Within DFT-LDA, silicon carbide (#187) (remark: doubtful: it includes the strain energy of another functional's geometry) is found to have a relative energy vs. the sphalerite-type polymorph of 1275 meV atom⁻¹.